Simulation summary

1. HgInSBr [P3m1]: r2SCAN+rVV10 energy separation between the two highest valence bands 0.63 eV
2. ZnGaAlTe2Se2 [P1]: r2SCAN+rVV10 energy separation between the two highest valence bands 0.15 eV
3. CsRbIn2I8 [R-3]: r2SCAN+rVV10 energy separation between the two highest valence bands 0.00 eV
4. CsNaPtAs2 [Cmcm]: r2SCAN+rVV10 energy separation between the two highest valence bands 1.15 eV
5. vanadyl arsenate (VO(AsO4)) [Pnma]: r2SCAN meta-GGA energy separation between the two highest valence bands 0.00 eV
6. Cs2KScAt6 [Fm-3m]: r2SCAN+rVV10 energy separation between the two highest valence bands 0.00 eV
7. wurtzite Ge0.5Si0.5 [P6_3mc]: r2SCAN meta-GGA energy separation between the two highest valence bands 0.00 eV
8. Sr2CuO2F [R-3m]: r2SCAN meta-GGA energy separation between the two highest valence bands 0.01 eV
9. TlHgBrF2 [P2_1/m]: r2SCAN+rVV10 energy separation between the two highest valence bands 0.09 eV
10. BaHfH6 [P2/c]: r2SCAN meta-GGA energy separation between the two highest valence bands 0.44 eV
11. Na4OsH6 [R-3c]: r2SCAN meta-GGA energy separation between the two highest valence bands 0.00 eV
12. C46H26Cl6 [P-1]: r2SCAN+rVV10 energy separation between the two highest valence bands 0.97 eV
13. C18H13NO4 [P-1]: r2SCAN+rVV10 energy separation between the two highest valence bands 0.01 eV
14. AgMg2AlTe4 [I-42m]: r2SCAN+rVV10 energy separation between the two highest valence bands 0.03 eV
15. BaPbSi2O6 [Cmcm]: r2SCAN meta-GGA energy separation between the two highest valence bands 0.00 eV
16. Fr2RbTlCl6 [Fm-3m]: r2SCAN+rVV10 energy separation between the two highest valence bands 0.00 eV
17. β-trilithium phosphate: r2SCAN meta-GGA energy separation between the two highest valence bands 0.10 eV
18. Sr3ZnNb2O9 [P-3m1]: r2SCAN meta-GGA energy separation between the two highest valence bands 0.00 eV
19. C4H4Li2O6 [C2221]: r2SCAN+rVV10 energy separation between the two highest valence bands 0.00 eV
20. Ag(C6H6N4)(PF6) [P-1]: r2SCAN+rVV10 energy separation between the two highest valence bands 0.64 eV
21. AcBiTiO6 [P-31c]: r2SCAN meta-GGA energy separation between the two highest valence bands 0.00 eV
22. Li4InSbO6 [C2]: r2SCAN meta-GGA energy separation between the two highest valence bands 0.01 eV
23. α-ZnP2O6 [C2/c]: r2SCAN meta-GGA energy separation between the two highest valence bands 0.00 eV
24. C2Br2F4 [P21/c]: r2SCAN+rVV10 energy separation between the two highest valence bands 0.00 eV